Within DFT (r2SCAN), Pb2HfTiO6 (P4mm) is found to have an average volume per atom of 13.6 Å³/atom.

Within r2SCAN+rVV10, Li2 O1 Sc2 (Fd-3m) is found to have an average volume per atom of 20.9 Å³/atom.

Within DFT (r2SCAN), ordered PdI1.5Br0.5 (P-4) is found to have an average volume per atom of 32.6 Å³/atom.

Within hybrid DFT (HSE06), Ag1 Al2 Cu1 S4 (I-42m) is found to have an average volume per atom of 19.9 Å³/atom.

Cd1 Hg2 Mg1 S4 (I-42m) was studied in r2SCAN+rVV10, where its average volume per atom equals 24.6 Å³/atom.

Within r2SCAN+rVV10, K2NaSbSeS3 (Cmc21) is found to have an average volume per atom of 26.9 Å³/atom.

Within DFT (r2SCAN), Ca1 In2 Ru1 Zr2 (P4/mmm) is found to have an average volume per atom of 21.9 Å³/atom.

Within HSE06+D3, GeTe2Se2S6O18F6 (P-1) is found to have an average volume per atom of 16.6 Å³/atom.